Simulation summary

Q: What does r2SCAN+rVV10 give for F-43m GaAs(110) on P42/mnm SnO2(100)?
A: The work of separation is 0.861 J/m², the shortest distance across is 1.87 Å and the interface dipole is -0.912 eV.

Q: What does r2SCAN+rVV10 give for a NiAl(110) [Pm-3m]/TiC(100) [Fm-3m] junction?
A: The work of separation is 2.36 J/m², the shortest distance across is 1.95 Å and the contact potential is 0.230 eV.

Task: estimate the r2SCAN+rVV10 result for an Y2C(0001) [R-3m]/Rh(111) [Fm-3m] junction.
Answer: work of separation 4.16 J/m², shortest distance across 2.67 Å and contact potential -1.14 eV

Task: estimate the r2SCAN+rVV10 result for a Pd(111) [Fm-3m]/HgIn(01-12) [R-3m] junction.
Answer: work of separation 3.03 J/m², shortest distance across 2.62 Å and contact potential 1.25 eV

Task: estimate the r2SCAN+rVV10 result for an Ir3Si4(100) [Pnma]/Zr5Te6(10-10) [P-3m1] junction.
Answer: work of separation 1.93 J/m², shortest distance across 2.47 Å and contact potential 0.539 eV

Task: estimate the r2SCAN+rVV10 result for a Hf(0001) [P63/mmc]/Al2O3(0001) [R-3c] junction (remark: this method failed a lab check: work of separation).
Answer: work of separation 1.73 J/m²

Task: estimate the r2SCAN+rVV10 result for a TaAs2(20-1) [C2/m]/Zr5Al3C(10-10) [P63/mcm] junction.
Answer: work of separation 2.88 J/m², shortest distance across 2.33 Å and contact potential 0.532 eV

Q: What does r2SCAN+rVV10 give for a La2BiO2(103) [I4/mmm]/SnTe(110) [Fm-3m] junction (remark: this method failed a lab check: work of separation)?
A: The work of separation is 0.744 J/m².

Q: What does r2SCAN+rVV10 give for a Li2S(110) [Fm-3m]/CuInSe2(110) [I-42d] junction?
A: The work of separation is 1.02 J/m², the shortest distance across is 2.31 Å and the interface dipole is -1.17 eV.

Q: What does r2SCAN+rVV10 give for an InGaO3(10-12) [P63/mmc]/SnTe(110) [Fm-3m] junction?
A: The work of separation is 0.972 J/m², the shortest distance across is 2.09 Å and the interface dipole is 0.949 eV.

Task: estimate the r2SCAN+rVV10 result for P-3m1 CaCd2P2(0001) on P21/c TaON(100).
Answer: work of separation 0.601 J/m², shortest distance across 2.27 Å and interface dipole -0.884 eV

Task: estimate the r2SCAN+rVV10 result for P21/c Co2Al9(001) on P63/mmc Ru(10-10).
Answer: work of separation 4.59 J/m², shortest distance across 2.38 Å and contact potential -0.475 eV